First-principles data

Calculations on an In atom (with a share of the trapped electrons; neighbours O at 2.11, 2.24, 2.36 and 2.37 Å; nearest metal In at 2.82 Å; 2.71 Å from the defect) at interstitial H (charge -1; as a hydroxyl; nearest metals In at 2.5 Å, In at 2.6 Å, In at 2.7 Å, In at 2.8 Å and In at 2.9 Å) in amorphous In2O3 with LAK ΔSCF on r2SCAN geometries (remark: not checked against measurements; a learned potential made the glass; it may ionize in a larger cell; metals trap two of the electrons, and in HSE06 such forms are almost never as stable as charge +1; includes a lasting rearrangement of the glass; without the cell's charged background, about 0.2 eV higher per unit of positive charge) yield an In 3d binding energy relative to the average for indium in the defect-free film of 0.09 eV. With r2SCAN on HSE06 geometries, we obtain for the N_{O}–F_{O} complex in theta-alumina (charge -1, spin 1/2, on the O site with 3 Al at a mean 1.83 Å and the O site with 4 Al at a mean 1.93 Å, about C1 symmetry, nucleus: O with 3 Al at 1.78 to 1.88 Å, 3.4 Å from the atom with the most spin) (remark: this charge is never the stable one; in a test radical the isotropic part was over 25% off the all-electron value) a ¹⁷O isotropic hyperfine coupling constant of -96.0 MHz and an electron–nuclear dipolar coupling constant T for ¹⁷O (A∥ = A_iso + 2T) of -5.81 MHz. Calculations on H diffusion along the (21-31) twin boundary in hcp Ru with GGA-PBEsol (remark: the same calculation in r2SCAN missed its lab check) yield an interstitial H migration energy along [-12-1-3] of 0.13 eV and a migration barrier of the interstitial H (in the plane, perpendicular to [-12-1-3]) of 0.72 eV. With GGA-PBEsol, we obtain for W diffusion along the coincidence interface of Ru(0001) with Ti(0001) (16:13 surface unit cells, twist angle 13.9°, in-plane strain in Ti of 2.2% and 2.2%) (remark: the same calculation in r2SCAN missed its lab check; an idealized interface; metastable, as the host can rebuild around the defect) an energy barrier for migration along [2-1-10] of the pair formed by W on a Ru site and a Ru vacancy of 1.89 eV, an energy barrier for migration along [01-10] of the pair formed by W on a Ru site and a Ru vacancy of 1.89 eV, a barrier to tungsten migration by an interstitial or interstitialcy mechanism along [2-1-10] of 2.93 eV and a barrier to tungsten migration by an interstitial or interstitialcy mechanism along [01-10] of 2.93 eV. Calculations on the Va_{Ga}–Si_{As} complex in gallium arsenide (charge -1, spin 1/2, about Cs symmetry, nucleus: As with 3 Ga at 2.42 to 2.46 Å, 3.74 Å from the atom with the most spin, mean of 2 alike) with PBEsol on HSE06 geometries (remark: this charge is never the stable one; not a gapped ground state in this method; the isotropic part lacks core polarization; in a test radical the isotropic part was over 25% off the all-electron value) yield an isotropic hyperfine coupling to arsenic-75 of 103 MHz and a ⁷⁵As anisotropic HFCC (A∥ − A_iso)/2 of 15.2 MHz. With ωB97M-V/SMD//B3LYP-D4, we obtain for Si-H bond scission in Si(OSiH3)2(SiH3)-H by water, helped by NH3, in aqueous solution (cluster model of native silicon oxide) (explicit solvation by 3 further H2O, 1 mol dm⁻³ etchant, by an associative mechanism) (remark: this method missed its lab check) a Δ‡G at 25 °C (greatest increase from the reactants or any preceding local minimum) of 64.0 kJ/mol, a log10 of the per-bond transition state theory rate in s⁻¹ at 25 °C in 1 M etchant of 1.6 and a log10 of the bimolecular Eyring rate constant per bond (L mol⁻¹ s⁻¹, 25 °C, dilute limit) of 1.6. With r2SCAN+rVV10, we obtain for an F atom (bonded to Si of the surface; F-surface Si 1.61 Å) of reacted XeF2 (split into Xe (with no bond to the surface) and 2 × F (on Si)) on (100)-oriented Si0.5Ge0.5 with a bare surface (tilted dimers, p(2×2) superstructure) (adsorbate coverage of 0.82 per nm²) (remark: one random arrangement of the alloy; other products may be lower) a height along the surface normal, measured from the adsorbate-free slab's topmost heavy atom of 1.0 Å. With r2SCAN ΔSCF on r2SCAN+rVV10 geometries, we obtain for a C atom (bonded to H, 2 C and Hf; one of 5 alike) of intact adsorbed HfCp(NMe2)3 on clean Pt(111) (adsorbate coverage of 0.94 per nm²) (remark: not checked against measurements) an initial-state part of the C 1s shift (relative to C bonded to H, 2 C and Hf in gaseous HfCp(NMe2)3, after adding the adsorbate-free surface's work function) of 2.57 eV. Calculations on Li_{Zr} in zircon-type ZrSiO4 (under the most favourable growth conditions for the dopant, Δμ_Li = -3.11 eV and Δμ_Zr = -9.26 eV relative to the elemental phases) with r2SCAN with HSE06 band edges + a polaron self-interaction correction (remark: not checked against measurements) yield a formation energy (charge -2, Fermi level at VBM) of 9.73 eV. With r2SCAN+rVV10 with HSE06 band edges, we obtain for P_{S} in Ge4S3Se [#2] (ordered alloy, Wyckoff position 2i, coordinated by 3 Ge at a mean distance of 2.44 Å, growth conditions minimizing its formation energy, μ_P = -0.09 eV and μ_S = -0.6 eV referenced to the elemental phases) (remark: not checked against measurements) a formation energy (charge +1, Fermi level at VBM) of 1.18 eV, a formation energy (charge 0, Fermi level at VBM) of 1.12 eV, a formation energy (charge -1, Fermi level at VBM) of 1.19 eV and a formation energy with the Fermi level at midgap of 0.38 eV. Calculations on Ni_{Si} in 3C-silicon carbide (3C structure, Q = -1, electron spin 3/2, defect symmetry roughly Td (-43m)) with PBEsol on HSE06 geometries yield a total carbon spin population of 1.36 electrons, a total nickel spin population of 1.24 electrons and a total silicon spin population of 0.40 electrons. Calculations on a free-standing (-111) film of 6 cation layers cut from monoclinic (P21/c) HfO2 (2×1 cell, bare, doped with 2 Y for Hf and 1 O vacancy per 87 Å² cell, dopants in the outermost cation layer) with one-shot HSE06 on r2SCAN+rVV10 orbitals and geometries (remark: the same calculation in r2SCAN+rVV10 missed its lab check) yield a dopant segregation energy E_seg referenced to the film's middle layers (negative when segregation is favoured) of -1.192 eV per Y.